Computed values

## ordered MgSi0.5Ge0.5Sb2 in I-4
LDA results
computed smallest direct gap: 0.462 eV

## CsAgC2 in P4/mmm
QSGW results
computed smallest direct gap: 5.335 eV